At the optB88-vdW//rev-vdW-DF2 level, Rh(CH$_3$NC(CH$_3$)NCH$_2$)(CO)$_2$(ads) on Rh(111) (remark: the same calculation in rev-vdW-DF2 missed its lab check; a bond is so stretched that an adsorbate may be little more than its pieces; a ligand is bound by another atom than usual) shows a formation energy with Rh(s), CH$_4$(g), NH$_3$(g), H$_2$O(g) and H$_2$(g) as reference species of 5.63 eV.